{"formula": "aminated monoclinic HfO2(001), with 3.8 bridging NH2 and 3.8 bridging OH per nm²", "case": "reaction N-H* + MoCl5 → N-MoCl4* + HCl, 1.06 nm² cell", "xc": "HSE06-D3(BJ)//r²SCAN+rVV10", "remark": "r2SCAN+rVV10 missed its lab check on barriers; other bonds change too; the adsorbed molecule has a nearly broken bond; the slab has a lower form", "barrier height measured from the adsorbed state [eV]": 0.81}
{"formula": "O-terminated TiN(111) with 1 ML O on the sites of the next N layer and H on 1/3 of the O atoms", "case": "reaction C5H13O3Si* + H2 → C5H14O3Si + H* at a full inhibitor layer of trimethoxy(propyl)silane (bound by Si(nPr)(OMe)3 + H* → SiC5H13O2* + CH4O; 1.8 per nm²), slab cell with a surface area of 1.62 nm²", "xc": "r²SCAN+rVV10", "remark": "this method missed its lab check on layers' densities and losses", "barrier height measured from the adsorbed state [eV]": 2.51, "apparent barrier (transition state vs. separated reactants) [eV]": 2.39, "reaction energy from the separated reactants to the adsorbed products [eV]": 1.31, "ΔE_rxn (separated reactants → separated products) [eV]": 2.56, "E_des of the gaseous product [eV]": 1.25}